Computed values

NaLiSc₂F₈ in P2/m, monoclinic
functional: PBE
remark: doubtful: the cell and its end members may not have kept one structure
enthalpy of mixing ΔH_mix from the R3̄m end members NaScF₄ and LiScF₄: 1.151 meV atom⁻¹